Simulation summary

Si-I, complex of a substitutional N atom and a substitutional B atom, C3v-symmetric defect, net charge -1 / HSE06 at r2SCAN's lattice / average N–Si bond length (3 bonds of the defect N, 64-site supercell, single k-point) 1.841 Å / average B–Si bond length (3 bonds of the defect B, 64-site supercell, single k-point) 2.017 Å
layer of surface-bound C$_{6}$H$_{6}$ on (131)-oriented C54-TiSi$_{2}$ with silicon–titanium termination (unit cell with a < b < c), simulation cell of 1.11 nm² in the surface plane / rev-vdW-DF2 (remark: not checked against measurements; a forced packing, past saturation) / adsorption energy per adsorbate averaged over the adlayer, 3.6 per square nanometre, negative if bound -0.49 eV
Si–Si bond oxidation by HO$_{2}$⁻ in water at a SiH$_{2}$-Si edge site of the H-capped Si10 cage cluster modeling Si(100), multistep oxidation in 1 M etchant with 3 extra explicit solvent waters / ωB97M-V/SMD//B3LYP-D4 (remark: this method missed its lab check) / Gibbs free energy of activation ΔG‡ at 25 °C for the greatest climb from the reactants or any previously reached minimum 45.0 kJ/mol / log10 of the Eyring rate constant per bond (s⁻¹) at 25 °C and 1 M etchant 4.9 / dilute-limit log k at 25 °C (k = second-order Eyring rate constant per bond in M⁻¹ s⁻¹) 4.9
decomposition of chemisorbed or physisorbed C$_{2}$H$_{6}$ to surface-bound C$_{2}$H$_{5}$ and H on N/Ti-terminated TiN(100) / harmonic transition-state theory on r2SCAN+rVV10//rev-vdW-DF2 (remark: the same calculation in rev-vdW-DF2 missed its lab check on barriers) / log10 of the forward rate constant in s⁻¹ at 200 °C -2.5 / log10 of the forward rate constant in s⁻¹ at 300 °C -0.1 / log10 of the forward rate constant in s⁻¹ at 400 °C 1.6 / log₁₀(k_−1/s⁻¹), reverse step, per site with θ = 1 for each reacting adsorbate, T = 300 °C 6.8 / log10 of the reactive sticking coefficient at 300 °C -11.8
loss of one H atom from adsorbed CHCHC to the Rh(111) surface, leaving CCHC* and H*, at a carbon precoverage of 4.0 atoms per nm², simulation cell of 1.01 nm² in the surface plane / RPBE//rev-vdW-DF2 (remark: not checked against measurements; the layer rearranges into a higher form than its reference, and a lower one may exist) / reaction energy for separately adsorbed reactants and products 0.33 eV
isolated neutral Zr–La diatomic system, lowest state identified, negative values mean the lanthanum end is negative / scalar-relativistic r2SCAN / dipole moment at R = 2.4 Å 3.36 D
α-Al$_{2}$O$_{3}$ (0001) (hydroxylated, bridging OH: 15.3 nm⁻²), Ti atom (bonded to 4 Br, and to 3 O of the surface) of intact adsorbed TiBr4, adsorbed at an areal density of 0.73/nm² / r2SCAN on r2SCAN+rVV10 geometries (remark: less sure, as electrons probably drifted into a level that the hole pulls down) / Bader charge on Ti in the core-hole state, including the charge of the hole 1.74 e / increase in the adsorbate's Bader electron population with the core hole (an overestimate of the charge transfer) 0.42
bare Ru(0001), reaction MoO2Cl2 → MoO2Cl* + Cl*, 1.01 nm² cell, gas at 10 Pa / transition-state theory on rev-vdW-DF2//r2SCAN+rVV10 (remark: this method missed its lab check on sticking probabilities; an upper limit; no saddle was found; the adsorbed molecule has a nearly broken bond) / base-10 logarithm of the per-site net rate in s⁻¹ at 150 °C, assuming no competing reactions 4.3 / base-10 logarithm of the per-site net rate in s⁻¹ at 250 °C, assuming no competing reactions 4.2 / base-10 logarithm of the per-site net rate in s⁻¹ at 350 °C, assuming no competing reactions 4.2 / base-10 logarithm of the per-site net rate in s⁻¹ at 450 °C, assuming no competing reactions 4.1
CO adsorbed on Al/Sc-terminated Al3Sc(111) / rev-vdW-DF2 (remark: some starts fell apart, so it may be short-lived) / ΔZPE_ads 0.05 eV / net adsorbate charge (Bader partitioning of the electron density) -0.36 e / ΔΦ$_{ads}$ at an area of 1.16 nm² per adsorbate 0.22 eV / largest harmonic frequency of the adsorbed species 1965 1/cm
(2×1)-reconstructed Si$_{0.5}$Ge$_{0.5}$(100) with each dimer atom capped by one H, reaction Si-H* + GeH4 → Si-GeH3* + H2, lateral cell area: 1.22 nm² / optB88-vdW//r2SCAN+rVV10 (remark: not checked against measurements; one random arrangement of the alloy; other bonds change too) / ΔE$_{rxn}$ (separated reactants → adsorbed products) -0.43 eV / energy of the separated products relative to the separated reactants -0.38 eV / E$_{des}$ of the gaseous product 0.05 eV
amorphous InGaZnO4, Zn atom (bonded to 4 O; 3.14 Å from the defect) at an O vacancy holding one H (charge +1; as H on metal; the missing O was bonded to 2 In and 2 Zn; nearest metals In at 2.0 Å, Zn at 2.2 Å, Zn at 2.2 Å, In at 2.6 Å and Zn at 3.2 Å) / LAK on r2SCAN geometries (remark: such values missed their lab check; a learned potential made the glass) / C_Q(⁶⁷Zn) 24.0 MHz
gas-phase dissociative electron attachment e⁻ + AlCl(SMe) → Al(SMe) + Cl⁻ / r2SCAN-D4//ωB97X-D3(BJ) (remark: not checked against measurements) / thermodynamic energy threshold E$_{thr}$ at 0 K 0.09 eV
B4 ZnO, complex of a Zn monovacancy and F at the O position, charge 0, spin 1/2, about C1 symmetry, nucleus: Zn with 4 O at 1.94 to 2.00 Å, 2.0 Å from the atom with the most spin, the higher in isotropic coupling's size of 2 such / HSE06 (remark: the isotropic part lacks core polarization) / smallest-magnitude principal value of the ⁶⁷Zn hyperfine tensor -17.2 MHz / principal component of A(⁶⁷Zn) with the second-largest absolute value -18.1 MHz / ⁶⁷Zn HFC tensor eigenvalue of greatest magnitude -23.2 MHz
an isolated pair of neutral V and Cs atoms, lowest electronic state found, spin-unrestricted / scalar-relativistic CCSD(T) (remark: unlike r2SCAN's) / twice the total spin projection (2S_z) at 2 Å 4
C11b MoSi$_{2}$ with S substituted on Mo sites at the (114)[1$\bar{1}$0] symmetric tilt grain boundary, one impurity atom per 0.81 nm² / PBEsol (remark: not checked against measurements; the solute relaxes over 1 Å off that site) / E$_{seg}$,min (from a substitutional site in bulk MoSi$_{2}$, negative if bound) -2.08 eV
the reaction CH2NH* → CH2N* + H* on Si-terminated TaSi2(10-12) / RPBE//rev-vdW-DF2 (remark: not checked against measurements; the surface itself rearranges) / reaction energy for separately adsorbed reactants and products -0.07 eV
Ru(cyclo[CCHCHCHCH])Cp adsorbed on Ru/Si-terminated CsCl-type RuSi(110) / rev-vdW-DF2 / net adsorbate charge (Bader partitioning of the electron density) -0.42 e / ΔΦ$_{ads}$ at an area of 1.7 nm² per adsorbate -0.71 eV / largest harmonic frequency of the adsorbed species 3158 1/cm
Σ3 (112)[1-10] symmetric tilt grain boundary in diamond-cubic Ge / r²SCAN / maximum interstitial hole radius (hole center to nearest nucleus) 3.22 Å
silver at the coincidence interface joining Ru(0001) to β-Si$_{3}$N$_{4}$(0001), 1 solute per 1.58 nm², 25:3 surface unit cell match, twist angle 30°, Si$_{3}$N$_{4}$ strain 2.6% and 2.6% / PBEsol (remark: the same calculation in r2SCAN missed its lab check; an idealized interface, with no sites tried inside the Si3N4; includes a transfer of charge that parted faces wouldn't have) / change in ideal work of separation per segregant atom, Rice-Wang thermodynamic model, segregant on the Si$_{3}$N$_{4}$ fracture surface (negative if embrittling) 0.27 eV
erbium-doped wurtzite GaN (50% of cation sites), fully relaxed, one Ga$_{24}$Er$_{24}$N$_{48}$ SQS, lowest unconstrained polarization switching pathway found for 48 f.u. / r2SCAN+rVV10 (remark: the saddle is unconfirmed; 4f levels left out) / transition-state cell volume normalized per cation site 28.28 Å³ / transition-state c/a ratio 1.434 / computed band-gap energy (at the transition state) 1.8 eV
bare Cu(100), HfCl4 adsorbed on a full inhibitor layer of (dimethylamino)trimethylsilane (bound by SiMe3(NMe2) → SiC5H14N* + ½ H2; 2.0 per nm²), 1.01 nm² cell / transition-state theory on optB88-vdW//r2SCAN+rVV10 (remark: not checked against measurements; it binds more strongly between the inhibitors; rates may be too high at low temperature; with estimated vibrations) / k$_{B}$ T² d ln k$_{des}$/dT for molecular desorption at 250 °C 0.89 eV / log10(k$_{des}$/s⁻¹) for molecular desorption at 150 °C 5.3 / log10(k$_{des}$/s⁻¹) for molecular desorption at 250 °C 7.3 / log10(k$_{des}$/s⁻¹) for molecular desorption at 350 °C 8.7
gaseous CF3CH=CHCF3, name: (E)-1,1,1,4,4,4-hexafluoro-2-butene / PBE0-D3(BJ)//ωB97X-D3(BJ) / ionisation energy (vertical) 11.81 eV / AIE 11.30 eV
gas-phase reaction SbH2(OMe) → SbH + MeOH / transition-state theory on r2SCAN-D4//PBE0-D3(BJ) (remark: not checked against measurements; the products need a change of spin) / log10 of the high-pressure-limit rate constant in s⁻¹ at 200 °C -6.9 / log10 of the high-pressure-limit rate constant in s⁻¹ at 300 °C -3.4 / log10 of the high-pressure-limit rate constant in s⁻¹ at 400 °C -0.8
interstitial H near the interface of amorphous Hf0.5Zr0.5O2 on amorphous SiO2, 0.1 Å into the amorphous Hf0.5Zr0.5O2 from interface 1, bonded to 1 O at charge +1, bonded to 1 Hf at charge -1 / HSE06 (remark: one site in one model) / net magnetic moment (spin only) in charge state 0 1 μB / IAO charge on the hydrogen atom (q = 0) 0.01 e / Hirshfeld spin moment of the H atom carrying the most spin, charge state 0 0.74 μB
bare NiSi (010) substrate (Pnma axes, b < a, c) / PBEsol on r2SCAN+rVV10 geometries (remark: the thin slab distorts; the surface is metastable, as it has a lower form) / WF 4.7 eV
Cu2O(100) with 5.6 bridging OH per nm² (a model of copper's native oxide) versus amorphous SiO2 with 4.1 OH per nm², initial uptake of HfCl4 with no inhibitor, precursor at 10 Pa / transition-state theory on r2SCAN+rVV10 (no better than guessing on published processes) (remark: this method missed its lab check on sticking probabilities; first steps on ideal surfaces, not a film's selectivity; one patch of a glass that a learned potential made; the slab has a lower form; this approach missed its lab check on selectivity) / orders of magnitude in uptake-rate ratio, oxidized Cu over SiO$_{2}$, at 150 °C 0.0 / orders of magnitude in uptake-rate ratio, oxidized Cu over SiO$_{2}$, at 250 °C 0.0 / orders of magnitude in uptake-rate ratio, oxidized Cu over SiO$_{2}$, at 350 °C 0.0
isolated neutral Nb–Re diatomic system, pair energy minus the sum of the isolated-atom energies, lowest state found / scalar-relativistic CCSD(T) (remark: not checked against measurements; less sure, as one determinant describes the pair poorly) / interaction energy at a separation of 0.9 Å 367.3 eV / interaction energy at a separation of 1 Å 217.8 eV
GaAs (F-43m), under a constant hydrostatic pressure of 4 GPa, in tension along [100], other stresses relaxed, stress and strain counted from the hydrostatic state / r²SCAN / transverse strain along [010] at 15% tensile strain -3.8 % / transverse strain along [010] at 17.5% tensile strain -4.2 % / transverse strain along [010] at 20% tensile strain -4.6 % / transverse strain along [010] at 22.5% tensile strain -5.0 % / transverse strain along [010] at 25% tensile strain -5.4 % / transverse strain along [010] at 27.5% tensile strain -6.0 %
TiCl4 adsorbed on bare tetragonal SrTiO3(001), TiO2-ended, coverage 0.83 per nm², reacted: split into Ti (on O and Sr) and 4 × Cl (on Ti), 4 Ti-Cl bonds opened / HSE06-D3//r2SCAN+rVV10 (remark: not checked against measurements; the real surface's reconstruction is left out; other products may be lower) / energy of reactive adsorption from the gas phase, negative for exothermic adsorption -4.94 eV
the gas-phase reaction Al(CH3)3 + HOSiH2OSiH2OH → Al(OSiH2OSiH2OH)(CH3)2 + CH4, second reactant: a molecular model of a pair of neighbouring silanols; surface modeled: silica / ωB97M-V//ωB97X-D3(BJ) (remark: not checked against measurements; a proton relay through the neighboring OH wasn't searched, and can be far lower) / enthalpy of activation at 298 K (singlet pathway, from separated reactants) -30.2 kJ/mol
5-layer stack of BN in Ab Bc Ca Ab Ba stacking, bottom-up stacking notation, uppercase anions / r2SCAN+rVV10 / lattice parameter fixed to that of the isolated monolayer 2.498 Å
Si$_{3}$N$_{4}$-covered Si(001), N atom (bonded to 3 Si at 1.75 to 1.79 Å; 2.9 Å from the defect's centre; 2.9 Å into the amorphous Si3N4 from the interface) at interstitial H (charge +1; 1.5 Å into the amorphous Si3N4 from the interface) in a stack / PBEsol ΔSCF on HSE06 geometries (remark: atoms' shifts narrowly missed their lab check; one small model of the interface) / E$_{B}$(N 1s, with defect) − E$_{B}$(N 1s, same atom without defect) 0.75 eV / N 1s chemical shift due to initial-state effects, relative to the same atom in the defect-free system 0.77 eV / final-state component of the N 1s CLS vs. the same atom in the defect-free cell -0.02 eV